DFT results

Crystal; System; Theory; Remark; Result
PdSi on AlGaSb2(110); -; r²SCAN; -; specific interface energy γ_i 0.41 J m-2
ZrO2(100) [Pca21]/NiSi(001) [Pnma] interface; -; r²SCAN+rVV10; "carriers leaked into the film; this method missed its lab check"; out-of-plane high-frequency dielectric constant of the film 4.91
bromine interstitial defect at the interface formed by Si0.5Ge0.5 on the (001) face of germanium; 1.55×10¹⁴ cm⁻²; HSE06; the alloy is an ordered stand-in; "energy change on moving the impurity from bulk germanium to the interface -0.10 eV; E_seg (relative to bulk Si0.5Ge0.5) -0.06 eV; partition energy ΔE_part (Si0.5Ge0.5 − Ge) -0.05 eV"
Pt3Si on Ge(001); -; r²SCAN; -; specific interface energy γ_i 0.07 J m-2